Q: What does HSE06 hybrid DFT give for scheelite-type YAsO4 (space group I4_1/a)?
A: The E_form is -2.50 eV/atom.

Task: estimate the PET-OMat-S (machine-learned potential) result for LiMgHgBi (space group F-43m).
Answer: E_form -0.33 eV/atom

Task: estimate the PET-OMat-S (machine-learned potential) result for Mg2Hf2As3P (space group Pm).
Answer: E_form -0.79 eV/atom

Task: estimate the HSE06 hybrid DFT result for CdWS4 (space group I4_1/a).
Answer: E_form -0.44 eV/atom

Task: estimate the r2SCAN meta-GGA result for Ru2AuAl3 (space group Cmmm).
Answer: E_form -0.71 eV/atom

Task: estimate the HSE06 hybrid DFT result for Sc2Y3AlN6 (space group Cmmm).
Answer: E_form -1.65 eV/atom

Task: estimate the RPA@r2SCAN result for LaAl2GaN4 (space group Pmm2).
Answer: E_form -1.04 eV/atom

Q: What does DFT-LDA give for B8P5Sb3 (space group Pm) (remark: doubtful: it includes the strain energy of another functional's geometry)?
A: The E_form is -0.03 eV/atom.